| Compound | Case | Functional | Remark | Relative stability of substitutional Co (energy above the lowest-energy Co state there) [eV] | Energy of the Co_Cu–V_Cu pair relative to the most stable Co state there [eV] | Relative stability of the Co interstitial/interstitialcy (energy above the lowest-energy Co state there) [eV] |
|---|---|---|---|---|---|---|
| cobalt diffusion along the CSL heterointerface of Cu(111) and β-phase Si3N4(0001) | 9:1 heterointerface supercell, azimuthal angle 0°, misfit strain of -0.3% and -0.3% accommodated in Si3N4 | RPBE | the same calculation in r2SCAN missed its lab check; an idealized interface | 0.00 | 0.65 | 0.29 |
| Co diffusion along the Σ7(321)[-111] STGB in fcc Cu | - | RPBE | the same calculation in r2SCAN missed its lab check | 0.00 | 0.29 | 0.44 |